Simulation summary

DFT-PBE predicts that a (010)-oriented surface of TiIrO4 (Cmmm, orthorhombic) (12.9-Å-thick slab) has a work function Φ of 5.78 eV.
rev-vdW-DF2 predicts that a sheet of GeSb2S2Te2 (R3m) (2 layers) (remark: doubtful) has a work function Φ of 5.18 eV.
DFT-PBE gives a (001)-cut slab of Ru2Al3 (≈7 Å thick, Al → Co substitution at the outermost Al sites) a work function Φ of 4.27 eV.
DFT (r2SCAN) gives Se at the S position (next to 2 Hf and 2 Te) in a sheet of Hf2Te3S3 (16.7% Se substitution) (remark: doubtful) a work function Φ of 4.87 eV.
PBE+D4 predicts that a (11-20)-oriented surface of Ag2F (P-3m1, trigonal) (7.2-Å-thick slab) has a work function Φ of 4.41 eV.
WC predicts that a (010)-oriented surface of orthorhombic InS (16.0-Å-thick slab) has a work function Φ of 4.37 eV.
PW91 gives a (010)-cut slab of TiSi (≈8 Å thick, Ti → Ta substitution at the outermost Ti sites) a work function Φ of 3.96 eV.
WC gives a (110)-cut slab of MgZnO2 (thickness ≈ 8 Å, indexed as {100} in the underlying cubic cell, Hg substituted for the outermost Zn) a work function Φ of 3.48 eV.
DFT-PBE predicts that the (110) surface of WGeSi (I4mm) (11.5 Å film) has a work function Φ of 4.32 eV.
DFT-PBEsol gives a (110)-oriented surface of Ti4AgCu (P4/mmm, tetragonal) (6.2-Å-thick slab) a work function Φ of 3.99 eV.
DFT (LDA) gives a (111)-oriented surface of Fe3Ge (Pm-3m, cubic) (4.2-Å-thick slab) a work function Φ of 4.59 eV.
In the lab, Ni (Fm-3m) shows a work function of 5.1 eV. vdW-DF-cx predicts that a (10-10)-oriented surface of hcp Ni (4.2-Å-thick slab) has a work function Φ of 4.89 eV.
DFT-PBE gives a (100)-oriented surface of ZrLi (P4/nmm, tetragonal) (4.5-Å-thick slab) a work function Φ of 3.32 eV.
DFT-PBEsol predicts that a (11-20)-oriented surface of TaPbS2 (P6_3/mmc, hexagonal) (5.1-Å-thick slab) has a work function Φ of 4.19 eV.
DFT (r2SCAN) gives a (001)-oriented surface of pyrite-type PdAs2 (9.0-Å-thick slab) a work function Φ of 5.09 eV.
DFT-PBE gives a (010)-oriented surface of Fe3Co2Ni (Cmmm, orthorhombic) (5.8-Å-thick slab) a work function Φ of 4.74 eV.